Zn2TiSnO6 (R3), on the lattice of Zn2HfSnO6
functional: GGA-PBEsol
remark: without LO-TO splitting
maximum zone-center phonon frequency (no LO-TO splitting): 624 1/cm

NaTiFeBiO6 (R3)
functional: revTPSS
net magnetic moment μ: 0.20 μB/atom